Computed values

thermal ALD of Ru on Ru(10-11) from Ru(dmpd)2, then CH3OH, doses: 10 Pa for 2 s then 100 Pa for 10 s, with 5 s purges, dmpd: 2,4-dimethylpentadienyl | a mean-field microkinetic model on rev-vdW-DF2 (worse than guessing on published processes) (remark: this model missed its lab check; the model has no sink for the precursor's carbon, so any that stays limits growth; no growth of Ru, with solid C favoured; that may be false, as this functional puts deposition too far uphill) | net per-cycle Ru growth at 100 °C: 0.00 atoms/nm² | net per-cycle Ru growth at 200 °C: 0.00 atoms/nm² | net per-cycle Ru growth at 300 °C: 0.00 atoms/nm² | net per-cycle Ru growth at 400 °C: 0.00 atoms/nm²